Within ωB97M-V//r²SCAN+rVV10, pyrrole adsorbed on β-Si3N4(0001) with 6.0 NH2 and 6.0 NH per nm² (coverage 0.67 per nm², intact) (remark: not checked against measurements) is found to have an E_ads (negative for stable adsorption) of -0.57 eV.

Within ωB97X-D3(BJ), gaseous GaMe(O2CH)⁺ (singlet, cation of: (formato)(methyl)gallium) is found to have a zero-point energy E_ZP of 1.658 eV.